The (10-1) face of Ni5O6 (space group No. 12) (Ni5O6-terminated, with Ni5O6 beneath, from the bulk band edges) was studied in r2SCAN, where its electron affinity (EA) equals 5.04 eV.